1. La3ZnO (space group Imma): r²SCAN+rVV10 bare intraband plasma frequency ħω_p 3.00 eV, smallest principal Drude plasma energy ħω_p 2.94 eV, position of the lowest plasmon resonance 8.28 eV, negative of the ratio of the real to the imaginary part of the permittivity at 633 nm 0.31, solar absorptance α$_{s}$ (opaque) 38 %, visible light transmission (VLT) through a 10 nm film 24 %
2. Sr2NBr (space group R-3m): DFT (r2SCAN) pressure coefficient of the band gap dE_g/dP -37.3 meV/GPa, calculated bandgap volume deformation potential α$_{V}$ 1.87 eV, calculated direct band gap deformation potential ∂E$_{g}$,dir/∂ln V 1.87 eV, modulus of hydrostatic compression 50.1 GPa
3. CaMgCu (space group Cmcm): DFT (r2SCAN) (remark: metallic, and in good metals electrons carry most of the heat) bulk/shear modulus ratio 1.98, longitudinal wave velocity 4.80 km/s, transverse sound velocity 2.63 km/s, average sound speed v$_{avg}$ 2.94 km/s, Debye temperature T$_{D}$ 308 K, minimum lattice thermal conductivity κ$_{min}$ 0.70 W/(m K)
4. La$_{2}$Pd$_{2}$Ga (space group P4/mbm): DFT (r2SCAN) real part ε$_{1}$ of the complex permittivity for 633 nm light -3.0, imaginary part of the dielectric constant at a wavelength of 633 nm 14